Simulation summary

At the band alignment in G0W0 (on r2SCAN's bands) level, a (110) slab of ZnGa2GeN4 [I-42m] (against: GaN) shows an E_vac − E_CBM (G_0W_0) of 3.90 eV, a conduction-band discontinuity ΔE_C with respect to GaN (one-shot GW) of -0.43 eV, an E_v(GaN) − E_v at the G0W0 level of 0.16 eV and a lower of the electron and hole barriers from GaN (G0W0) of -0.43 eV.
At the band alignment in G0W0 (on r2SCAN's bands) level, a (101) slab of GaAl2N3 [Cm] shows an E_vac − E_CBM (G_0W_0) of 2.09 eV, a height of the G0W0 conduction band minimum above the proton reduction level at pH 7 of 1.94 eV, a G0W0 driving force for oxygen evolution at pH 7 of 2.11 eV and a min(HER margin, OER margin) at pH = 7 (G0W0, lowest-energy facet) of 1.94 eV.
According to band alignment in G0W0 (on r2SCAN's bands), a (110) slab of Ba2ZnSi2O7 [C2/c] (remark: about 2.8 eV less on a face of like energy) has an E_vac − E_CBM (G_0W_0) of 1.47 eV, a G0W0 hole injection barrier from CdTe at the lowest-energy surface of 2.29 eV and a lower of the electron and hole barriers from CdTe (G0W0) of 2.29 eV.
According to band alignment in G0W0 (on r2SCAN's bands), the (310) surface of AgMgGaTe3 [C2221] has an E_vac − E_CBM (G_0W_0) of 4.19 eV.
According to G0W0@r2SCAN, with the vacuum from r2SCAN, a (111) slab of Ca2ZrO4 [Pbam] has an E_vac − E_CBM (G_0W_0) of 0.33 eV and an ionisation energy of the most stable surface (G₀W₀) of 6.56 eV.
According to G0W0@r2SCAN, with the vacuum from r2SCAN, the (110) surface of SrLaH5 [I41md] (remark: a learned potential puts a cut that couldn't be used 0.13 J/m² lower) has an E_vac − E_CBM (G_0W_0) of 2.33 eV and an ionisation energy of the most stable surface (G₀W₀) of 4.89 eV.
According to G0W0@r2SCAN, with the vacuum from r2SCAN, a (01-2) slab of Tl2Te3O7 [P-1] (remark: about 0.4 eV less on a face of like energy) has an E_vac − E_CBM (G_0W_0) of 2.87 eV and an ionisation energy of the most stable surface (G₀W₀) of 7.24 eV.
At the G0W0@r2SCAN, with the vacuum from r2SCAN level, a (110) slab of sinoite (disilicon dinitride oxide) shows an E_vac − E_CBM (G_0W_0) of 1.09 eV and an ionisation energy of the most stable surface (G₀W₀) of 8.74 eV.
According to G0W0@r2SCAN, with the vacuum from r2SCAN, a (110) slab of B3 beryllium sulfide has an E_vac − E_CBM (G_0W_0) of 2.98 eV and an ionisation energy of the most stable surface (G₀W₀) of 7.87 eV.
According to G0W0@r2SCAN, with the vacuum from r2SCAN, a (11-20) slab of Sr6CaSn(BO3)6 [R-3] (remark: about 1.4 eV more on a face of like energy) has an E_vac − E_CBM (G_0W_0) of -0.89 eV and an ionisation energy of the most stable surface (G₀W₀) of 6.19 eV.
At the G0W0@r2SCAN, with the vacuum from r2SCAN level, the (0001) surface of Sc6TeO12 [R-3] shows an E_vac − E_CBM (G_0W_0) of 2.41 eV and an ionisation energy of the most stable surface (G₀W₀) of 8.40 eV.
According to G0W0@r2SCAN, with the vacuum from r2SCAN, a (010) slab of orthorhombic beryllium silicon nitride [Pna21] has an E_vac − E_CBM (G_0W_0) of 1.01 eV.